Simulation summary

GGA-PBE predicts that MgAg2SnSe4 (C2/m) has a density of electronic states g(E) within roughly 0.2 eV on either side of the Fermi level of 0.344 states/eV per atom.

PW91 gives WVN2 (P3m1) a density of electronic states g(E) within roughly 0.2 eV on either side of the Fermi level of 0.829 states/eV per atom.

WC predicts that hexagonal molybdenum phosphide ((0001)-plane biaxial strain: -3%, cell clamped out of plane) has a density of electronic states g(E) within roughly 0.2 eV on either side of the Fermi level of 0.336 states/eV per atom, a ⟨vF⟩ of 6.996 10⁵ m/s, a ΔE vs. the undeformed cell of 43.18 meV per atom and a mean in-plane stress (negative in compression) of -17.07 GPa.

GGA-PBE predicts that TiNbO4 (Cmmm) (+3% axial strain in the [001] direction) has a density of electronic states g(E) within roughly 0.2 eV on either side of the Fermi level of 0.671 states/eV per atom, a ΔE vs. the undeformed cell of 8.072 meV per atom and a uniaxial stress (+ tensile, − compressive) of 7.693 GPa.

GGA-PBE predicts that TiTaSi2 (P-6m2) ((010)-plane biaxial strain: -3.6%, cell clamped out of plane) has a density of electronic states g(E) within roughly 0.2 eV on either side of the Fermi level of 0.461 states/eV per atom and a ⟨vF⟩ of 5.963 10⁵ m/s.

GGA-PBE gives La2RuVO6 (P4/mmm) (at p = 2.5 GPa) (remark: doubtful) a density of electronic states g(E) within roughly 0.2 eV on either side of the Fermi level of 0.485 states/eV per atom and a maximum atom-resolved spin moment of 1.286 μ_B.

r²SCAN predicts that rutile VO2 (P42/mnm) (at 5 GPa) has a density of electronic states g(E) within roughly 0.2 eV on either side of the Fermi level of 0.839 states/eV per atom.

GGA-PBE gives Hf2S (P63/mmc) (-2.4% biaxial strain in the (0001) plane, other dimensions held) a density of electronic states g(E) within roughly 0.2 eV on either side of the Fermi level of 0.437 states/eV per atom, a ΔE vs. the undeformed cell of 21.50 meV per atom and a mean in-plane stress (negative in compression) of -7.663 GPa.

LDA predicts that NbTa (P4/mmm) has a density of electronic states g(E) within roughly 0.2 eV on either side of the Fermi level of 1.233 states/eV per atom.

SCAN gives TaCr3VN5 (Cm) (+1.2% uniaxial strain along [010]) a density of electronic states g(E) within roughly 0.2 eV on either side of the Fermi level of 0.717 states/eV per atom, a ΔE vs. the undeformed cell of 2.137 meV per atom and a uniaxial stress (+ tensile, − compressive) of 6.589 GPa.

rev-vdW-DF2 predicts that WRh (Pm-3m) (using the WMo cell parameters) has a density of electronic states g(E) within roughly 0.2 eV on either side of the Fermi level of 1.784 states/eV per atom and a ⟨vF⟩ of 3.827 10⁵ m/s.

r2SCAN+rVV10 predicts that Ti2CN (P-3m1) has a density of electronic states g(E) within roughly 0.2 eV on either side of the Fermi level of 0.372 states/eV per atom and a ⟨vF⟩ of 4.181 10⁵ m/s.

LDA predicts that HfSeTe (P-6m2) (using the MoSeTe cell parameters) has a density of electronic states g(E) within roughly 0.2 eV on either side of the Fermi level of 0.703 states/eV per atom.

RPBE gives L12 Pd3Au (+2% equibiaxial strain in (110)) a density of electronic states g(E) within roughly 0.2 eV on either side of the Fermi level of 1.305 states/eV per atom.

LDA predicts that MoTaN2 (P-6m2) has a density of electronic states g(E) within roughly 0.2 eV on either side of the Fermi level of 0.500 states/eV per atom and a ⟨vF⟩ of 3.672 10⁵ m/s.

GGA-PBE predicts that NiCu4 (C2/m) (+3% biaxial strain in the (001) plane, other dimensions held) has a density of electronic states g(E) within roughly 0.2 eV on either side of the Fermi level of 0.502 states/eV per atom and a mean in-plane stress (negative in compression) of 8.413 GPa.

GGA-PBE predicts that tantalum carbide (P6_3/mmc) has a density of electronic states g(E) within roughly 0.2 eV on either side of the Fermi level of 0.449 states/eV per atom.

GGA-PBE predicts that TaNb2VC2 (Cm) has a density of electronic states g(E) within roughly 0.2 eV on either side of the Fermi level of 0.375 states/eV per atom.

GGA-PBEsol predicts that LaVO2S (P4/mmm) has a density of electronic states g(E) within roughly 0.2 eV on either side of the Fermi level of 0.557 states/eV per atom and a spin polarisation near the Fermi level of 28.75 %.

PW91 predicts that TaOS (Cmmm) has a density of electronic states g(E) within roughly 0.2 eV on either side of the Fermi level of 0.481 states/eV per atom.

GGA-PBEsol predicts that Mn2FePtNi4 (Pmm2) has a density of electronic states g(E) within roughly 0.2 eV on either side of the Fermi level of 1.186 states/eV per atom, a spin polarisation near the Fermi level of 20.87 % and a maximum atom-resolved spin moment of 3.118 μ_B.

AM05 predicts that Zr3O (R-3c) has a density of electronic states g(E) within roughly 0.2 eV on either side of the Fermi level of 0.439 states/eV per atom.

PBE+SOC gives Li3Au (Fm-3m) a density of electronic states g(E) within roughly 0.2 eV on either side of the Fermi level of 0.312 states/eV per atom and a ⟨vF⟩ of 7.159 10⁵ m/s.

LDA gives NbTi3Si2Ge2 (Pmmm) (-0.75% axial strain in the [001] direction) a density of electronic states g(E) within roughly 0.2 eV on either side of the Fermi level of 0.598 states/eV per atom, a ΔE vs. the undeformed cell of 0.328 meV per atom and a uniaxial stress (+ tensile, − compressive) of -1.050 GPa.